First-principles data

Calculations on TiMo (Pm-3m) with PET-MAD-S 1.6 (machine-learned potential) yield an energy relative to the Pmm2 structure of 45.27 meV/atom. With r²SCAN+rVV10, we obtain for Pb4SSe3 (P4/mmm) an energy relative to the Pmm2 structure of 0.14 meV/atom. Calculations on Fe4STe3 (P4mm) with PET-OMat-S (machine-learned potential) (remark: doubtful: it includes the strain energy of another functional's geometry) yield an energy relative to the Pmm2 structure of -29.32 meV/atom. Calculations on Pb2ZrTiO6 (P4mm) with PBE yield an energy relative to the Pmm2 structure of -7.81 meV/atom. Calculations on Nb2O5 (P2/m) with PBEsol yield an energy relative to the Pmm2 structure of -25.28 meV/atom. With MACE-MPA-0 (machine-learned potential), we obtain for Pb2HfTiO6 (R3m) an energy relative to the Pmm2 structure of 4.52 meV/atom. Calculations on Sn2ZrTiO6 (R3m) with LAK (remark: doubtful: it includes the strain energy of another functional's geometry) yield an energy relative to the Pmm2 structure of -20.52 meV/atom. With PBEsol, we obtain for Ta2O5 (Pmmn) an energy relative to the Pmm2 structure of -29.88 meV/atom. With LDA, we obtain for Pb2ZrHfO6 (P4mm) (remark: doubtful: it includes the strain energy of another functional's geometry) an energy relative to the Pmm2 structure of 0.11 meV/atom. Calculations on TiNbN2 (R-3m) with MACE-MPA-0 (machine-learned potential) yield an energy relative to the Pmm2 structure of -129.6 meV/atom. Calculations on FeCo3 (P4/mmm) with MACE-MPA-0 (machine-learned potential) yield an energy relative to the Pmm2 structure of 5.69 meV/atom. Calculations on Sr2ZrTiO6 (I4/m) with rigid-ion Morse (force field) (remark: doubtful) yield an energy relative to the Pmm2 structure of -23.53 meV/atom. Calculations on rock-salt SiC with PET-OMAD-S (machine-learned potential) (remark: doubtful: it includes the strain energy of another functional's geometry) yield an energy relative to the Pmm2 structure of -385.9 meV/atom. With PBE, we obtain for MgZnO2 (P3m1) (remark: doubtful: it includes the strain energy of another functional's geometry) an energy relative to the Pmm2 structure of -19.09 meV/atom. With MACE-MPA-0 (machine-learned potential), we obtain for Ba2SnTiO6 (Fm-3m) an energy relative to the Pmm2 structure of -8.05 meV/atom. Calculations on MoRe3 (P6_3/mmc) with MACE-MPA-0 (machine-learned potential) yield an energy relative to the Pmm2 structure of -6.84 meV/atom. With RPBE, we obtain for Pb2SnTiO6 (R3m) (remark: doubtful: it includes the strain energy of another functional's geometry) an energy relative to the Pmm2 structure of 7.78 meV/atom.